Calculated properties

Ta₄AlC₃ (No. 194)
functional: revPBE
remark: without LO-TO splitting
highest phonon wavenumber at q = 0 (without LO–TO splitting): 663 cm-1
experimental value: highest zone-centre phonon = 685 cm⁻¹ (α, highest Raman-active mode, E1g, Raman spectroscopy)

EuF2 (Fm-3m)
functional: PBEsol+U
remark: on the crystal relaxed again in that
low-frequency dielectric constant: 8.3
experimental value: static permittivity = 7.7 (298 K, at 1-300 kHz)